Calculated properties

According to PET-OMAD-S (machine-learned potential), AlInTi<sub>2</sub> (space group P4/mmm) has a modulus of rigidity (Hill average) of 55.03 GPa, an E<sub>VRH</sub> of 141.1 GPa, a c<sub>11</sub> of 184.8 GPa, a c<sub>12</sub> of 62.45 GPa, a c<sub>13</sub> of 83.15 GPa and a c<sub>33</sub> of 146.8 GPa.

According to PET-OMAD-S (machine-learned potential), GaAg<sub>2</sub>AuLa<sub>4</sub> (space group R-3m) has a modulus of rigidity (Hill average) of 7.50 GPa, an E<sub>VRH</sub> of 21.60 GPa, a c<sub>11</sub> of 74.96 GPa, a c<sub>12</sub> of 54.78 GPa, a c<sub>13</sub> of 47.56 GPa and a c<sub>33</sub> of 84.56 GPa.

At the rev-vdW-DF2 level, In<sub>4</sub>Se<sub>3</sub>S (space group P3m1) shows a modulus of rigidity (Hill average) of 14.26 GPa, an E<sub>VRH</sub> of 36.25 GPa, a c<sub>11</sub> of 62.69 GPa and a c<sub>12</sub> of 22.15 GPa.

According to DFT (PBEsol), Ga<sub>5</sub>NPAs<sub>3</sub> (space group Cm) has a modulus of rigidity (Hill average) of 49.40 GPa, an E<sub>VRH</sub> of 123.7 GPa, a ν<sub>VRH</sub> of 0.252, a theoretical Vickers hardness (H<sub>v</sub>, empirical model) of 7.460 GPa, a polycrystalline longitudinal sound velocity of 5.306 km s⁻¹ and a polycrystalline transverse sound velocity of 3.056 km s⁻¹.

At the PET-OMat-S+D3(BJ) (machine-learned potential) level, Zn<sub>2</sub>HgMgTe<sub>3</sub>Se (space group Cm) shows a modulus of rigidity (Hill average) of 17.25 GPa, an E<sub>VRH</sub> of 45.90 GPa, a highest Γ-point phonon frequency of the simulation cell of 296.9 cm-1, a mixing enthalpy with respect to I-42m MgHgZn<sub>2</sub>Se<sub>4</sub> and I-42m MgHgZn<sub>2</sub>Te<sub>4</sub> of 6.108 meV per atom, a ν<sub>VRH</sub> of 0.330 and a polycrystalline longitudinal sound velocity of 3.434 km s⁻¹.

According to PET-OMat-S (machine-learned potential), Zn<sub>2</sub>Y<sub>3</sub>Si<sub>4</sub> (space group C2/m) has a modulus of rigidity (Hill average) of 65.19 GPa, an E<sub>VRH</sub> of 157.8 GPa, a ν<sub>VRH</sub> of 0.210, a polycrystalline longitudinal sound velocity of 6.028 km s⁻¹, a polycrystalline transverse sound velocity of 3.653 km s⁻¹ and a Debye temperature from elastic wave velocities of 448.4 K.

At the PET-OMat-S (machine-learned potential) level, Pd3NiCu2 (space group P4/mmm) shows a modulus of rigidity (Hill average) of 36.41 GPa, an E<sub>VRH</sub> of 101.4 GPa, a c<sub>11</sub> of 163.4 GPa, a c<sub>12</sub> of 157.6 GPa, a c<sub>13</sub> of 153.3 GPa and a c<sub>33</sub> of 169.3 GPa.

At the SevenNet-0 (machine-learned potential) level, AlCoRuTi (space group F-43m) shows a modulus of rigidity (Hill average) of 60.81 GPa, an E<sub>VRH</sub> of 166.3 GPa, a c<sub>11</sub> of 270.5 GPa, a c<sub>12</sub> of 178.6 GPa, a c<sub>44</sub> of 73.34 GPa and a ν<sub>VRH</sub> of 0.367.

According to SevenNet-0+D3(BJ) (machine-learned potential), cesium tetrafluoroantimonate(III) (space group C2) has a modulus of rigidity (Hill average) of 6.27 GPa, an E<sub>VRH</sub> of 16.70 GPa, a ν<sub>VRH</sub> of 0.331, a polycrystalline longitudinal sound velocity of 2.433 km s⁻¹, a polycrystalline transverse sound velocity of 1.223 km s⁻¹ and a Debye temperature from elastic wave velocities of 146.2 K.

At the PET-OMAD-S (machine-learned potential) level, ZnIr<sub>6</sub>La<sub>2</sub> (space group P-3m1) shows a modulus of rigidity (Hill average) of 18.59 GPa, an E<sub>VRH</sub> of 53.48 GPa, a c<sub>11</sub> of 205.0 GPa, a c<sub>12</sub> of 116.3 GPa, a c<sub>13</sub> of 111.5 GPa and a c<sub>33</sub> of 207.4 GPa.

At the DFT (PBEsol) level, Sn<sub>4</sub>PbSTe<sub>4</sub> (space group I4/mmm) shows a modulus of rigidity (Hill average) of 27.43 GPa, an E<sub>VRH</sub> of 69.12 GPa, a c<sub>11</sub> of 85.16 GPa, a c<sub>12</sub> of 54.36 GPa and a c<sub>13</sub> of 5.89 GPa.

According to EAM (force field), Pt<sub>2</sub>NiCo<sub>21</sub> (space group Immm) has a modulus of rigidity (Hill average) of 58.19 GPa, an E<sub>VRH</sub> of 157.5 GPa, a highest Γ-point phonon frequency of the simulation cell of 307.4 cm-1, a mixing enthalpy with respect to Fm-3m Co<sub>7</sub>Pt and Fm-3m Co<sub>7</sub>Ni of -1.979 meV per atom, a ν<sub>VRH</sub> of 0.353 and a polycrystalline longitudinal sound velocity of 4.996 km s⁻¹.

At the PET-OMat-S (machine-learned potential) level, Zn<sub>3</sub>HgS<sub>3</sub>Te (space group P3m1) shows a modulus of rigidity (Hill average) of 22.69 GPa, an E<sub>VRH</sub> of 59.67 GPa, a c<sub>11</sub> of 81.70 GPa, a c<sub>12</sub> of 39.16 GPa, a c<sub>13</sub> of 34.06 GPa and a c<sub>33</sub> of 108.9 GPa.

According to PET-OMAD-S (machine-learned potential), PdBa<sub>6</sub>N (space group C2/m) has a modulus of rigidity (Hill average) of 8.47 GPa, an E<sub>VRH</sub> of 20.96 GPa and a ν<sub>VRH</sub> of 0.237.

According to DFT (r2SCAN), Ga<sub>2</sub>ZnMn<sub>5</sub> (space group I4/mmm) (remark: doubtful) has a modulus of rigidity (Hill average) of 56.51 GPa, an E<sub>VRH</sub> of 139.4 GPa, a c<sub>11</sub> of 143.5 GPa, a c<sub>12</sub> of 54.69 GPa, a c<sub>13</sub> of 69.07 GPa and a c<sub>33</sub> of 114.0 GPa.

According to MACE-MPA-0 (machine-learned potential), RhNbBaAs<sub>2</sub> (space group I-4m2) has a modulus of rigidity (Hill average) of 26.77 GPa, an E<sub>VRH</sub> of 72.27 GPa, a c<sub>11</sub> of 118.3 GPa, a c<sub>12</sub> of 54.28 GPa, a c<sub>13</sub> of 65.97 GPa and a c<sub>33</sub> of 112.6 GPa.